Calculated properties

Within rev-vdW-DF2, a 5-atom W cluster on the bare m-WO3(001) surface (lowest-energy structure found, unreacted with the surface) (remark: the same calculation in r2SCAN+rVV10 missed its lab check; may include a change of the surface itself; an atom lies within the surface; includes the cost of raising sunken adatoms to the surface; rests on an intact structure that is metastable against reacting with the surface) is found to have a binding energy per atom relative to isolated adatoms (positive = bound) of -0.17 eV and a single-atom removal energy, referenced to an isolated adatom on the surface of 0.22 eV.
Within r2SCAN, an O atom (bonded to 1 In, 1 Ga and 2 Zn; 3.16 Å from the defect) at an O vacancy holding one H (charge +1; as H on metal; the missing O was bonded to 2 In and 1 Ga; nearest metals In at 2.1 Å, In at 2.3 Å, Ga at 2.7 Å, Zn at 3.0 Å and Ga at 3.2 Å) in amorphous mixed oxide of indium, gallium and zinc in the atomic proportions 2:1:3 (remark: such values missed their lab check; a learned potential made the glass; includes a lasting rearrangement of the glass; the sign means little, as η is near 1) is found to have a ¹⁷O QCC (C_Q) of 2.65 MHz and a η_Q of 0.95.
Within transition-state theory on RPBE//r2SCAN+rVV10, the etch step (*CH2)SiF3 + HF(g) → *CH3 + SiF4(g) (HF breaking the last Si-C back bond) on single-silanol-terminated (101) surface of α-cristobalite SiO2 with a hydroxyl density of 4.9 nm⁻² (1.63 nm² supercell) (remark: r2SCAN+rVV10 missed its lab check on barriers) is found to have a log₁₀ of the barrier-crossing rate (s⁻¹ per free site) from the gas phase at 25 °C and 1 Torr of -25.3, a log₁₀ of the barrier-crossing rate (s⁻¹ per free site) from the gas phase at 250 °C and 1 Torr of -13.5, a log₁₀ of the barrier-crossing rate (s⁻¹ per free site) from the gas phase at 600 °C and 1 Torr of -7.2, a log10(k/s⁻¹) for barrier crossing from the adsorbed state at 25 °C of -21.0, a log10(k/s⁻¹) for barrier crossing from the adsorbed state at 250 °C of -6.9 and a log10(k/s⁻¹) for barrier crossing from the adsorbed state at 600 °C of 0.6.
The O atom (of those within 4 Å) whose 1s level changes most at an O vacancy (charge 0) in amorphous InGaZnO4 of low density (5.24 g/cm³) was studied in r2SCAN (remark: such values missed their lab check; a learned potential made the glass; some sites aren't minima in HSE06; some sites include a lasting rearrangement of the glass), where its absolute value of C_Q(¹⁷O), averaged over 33 sites equals 4.11 MHz, its ¹⁷O C_Q magnitude (min of 33 sites) equals 1.10 MHz, its largest absolute ¹⁷O NQCC (C_Q) of 33 oxygen sites equals 6.16 MHz and its standard deviation (1σ) of the magnitude of the ¹⁷O quadrupolar coupling constant C_Q over 33 sites equals 1.50 MHz.
Within PBEsol, interstitial bromine diffusion in rhombohedral AlLaO3 (path: the lowest for long-range travel, charge +1) (remark: an unconfirmed saddle; not checked against measurements) is found to have an E_m of 1.33 eV.
Within HSE06, the oxygen-aluminum pair (O_N–Al_Si) in sinoite (N2OSi2) (most stable geometry for each charge state) (remark: not checked against measurements) is found to have an Ω_rel at q = 0 of 3.1 Å3, a formation energy sensitivity to equibiaxial tensile strain in the (001) plane for the defect with charge 0, ∂E_form/∂ε of -56 meV/% and a strain coefficient of the formation energy for uniaxial stress along [100], tension positive, charge state q = 0 of -40 meV/%.
the ligand redistribution Ga(CH3)3(g) + SiCl(CH3)3(g) → Ga(CH3)2Cl(g) + Si(CH3)4(g) was studied in CCSD(T)//ωB97X-D3(BJ) (remark: not checked against measurements), where its reaction enthalpy ΔH_r (298 K) equals -36.1 kJ/mol.
Within r2SCAN, an O atom (bonded to 2 In and 2 Zn; 3.41 Å from the defect) at an O vacancy (charge +2; the missing O was bonded to 1 In and 2 Zn; nearest metals In at 2.2 Å, Zn at 2.7 Å, Zn at 2.8 Å, Zn at 2.8 Å and Zn at 3.0 Å) in amorphous In-Ga-Zn oxide (In:Ga:Zn = 5:1:6) (remark: not checked against measurements; a learned potential made the glass; includes a lasting rearrangement of the glass; without the cell's charged background, about 0.2 eV higher per unit of positive charge; with the core hole its sign may differ) is found to have an initial-state O 1s core-level shift (CLS) from the mean O binding energy in the defect-free film of -0.09 eV and a ΔE_B(O 1s, initial state) with respect to the same site in the defect-free cell of -0.14 eV.
A Zn atom (bonded to 4 O; 3.52 Å from the defect) at an O vacancy holding one H (charge +1; as H on metal; the missing O was bonded to 1 Ga and 2 Zn; nearest metals Ga at 1.7 Å, Zn at 2.0 Å, Zn at 2.1 Å, Ga at 3.0 Å and Zn at 3.4 Å) in amorphous gallium zinc oxide with an atomic Ga:Zn ratio of 1:2 was studied in r2SCAN (remark: not checked against measurements; a learned potential made the glass; without the cell's charged background, about 0.2 eV higher per unit of positive charge; with the core hole its sign may differ), where its initial-state Zn 1s core-level shift (CLS) from the mean Zn binding energy in the defect-free film equals 0.09 eV and its ΔE_B(Zn 1s, initial state) with respect to the same site in the defect-free cell equals 0.07 eV.
the gas-phase ion-pair formation e⁻ + Cr(acac) → Cr⁺ + acac⁻ + e⁻ (acac: acetylacetonato) was studied in CCSD(T)//ωB97X-D3(BJ) (remark: not checked against measurements), where its 0 K thermochemical threshold energy equals 7.67 eV.
Within rev-vdW-DF2, COOH on Ru(10-15) + 2.4 Me-amd/nm² precoverage (1.69 nm² cell, Me-amd: N,N'-dimethylacetamidinate) is found to have a minimum adsorbate–surface O–Ru distance of 2.18 Å, a minimum adsorbate–surface C–Ru distance of 2.02 Å, a longest intra-adsorbate O-C bond length of 1.35 Å and an O–H bond length in the adsorbate of 0.99 Å.
Within G0W0@ωB97X-D3(BJ)//ωB97X-D3(BJ), gaseous AsCl2(NCO) (name: dichloro(isocyanato)arsine) is found to have an IE of occupied level 1, numbered from the top with degenerate levels merged of 11.2 eV, an IE of occupied level 2, numbered from the top with degenerate levels merged of 11.5 eV, an IE of occupied level 3, numbered from the top with degenerate levels merged of 11.8 eV, an IE of occupied level 4, numbered from the top with degenerate levels merged of 11.9 eV, an IE of occupied level 5, numbered from the top with degenerate levels merged of 12.5 eV and an IE of occupied level 6, numbered from the top with degenerate levels merged of 13.0 eV.
a single Ir adatom at a close-packed step of Ag(100) was studied in transition-state theory on PBEsol with r2SCAN+rVV10's prefactor (remark: the same calculation in r2SCAN+rVV10 missed its lab check on barriers; the adatom is metastable, as it's lower once it enters or rearranges the surface), where its terrace diffusion hop rate per path at 25 °C equals 2.7e-10 s⁻¹, its terrace diffusion hop rate per path at 100 °C equals 7.5e-06 s⁻¹, its terrace diffusion hop rate per path at 250 °C equals 0.87 s⁻¹ and its terrace diffusion hop rate per path at 400 °C equals 560 s⁻¹.
a single Ga adatom on Cu(110) was studied in RPBE (remark: the same calculation in r2SCAN+rVV10 missed its lab check on barriers), where its surface migration energy by the hopping mechanism, easiest direction equals 0.204 eV, its E_a for hopping along the second-fastest diffusion direction equals 0.667 eV and its surface exchange barrier equals 0.250 eV.
the second transition state in the aqueous cleavage of the Si-N bond of Si(OH)2F-NHSiH3 (a cluster model of silicon nitride) by two HF (3 further explicit waters, etchant at 1 mol/L, its parts already together, associative path; at this point: Si-N breaks) was studied in B3LYP-D4/C-PCM, where its Si(central)–N(leaving) bond length equals 2.366 Å and its imaginary frequency (absolute value) equals 154 cm⁻¹.
an extra O atom in amorphous VN (begun with parallel moments, in one cell, at the most stable site, with nearby atoms V 1.96, V 1.98, V 2.01, V 2.10 Å away, without zero-point energy) was studied in r2SCAN on rescaled PBEsol geometries (remark: not checked against measurements; this functional tends to overestimate metals' moments; a most stable site has a host atom moved to another place, and a lower one may have been missed; a learned potential made the glass), where its solution energy per atom at the energetically most favourable site, relative to spin-triplet O2(g) equals -3.61 eV.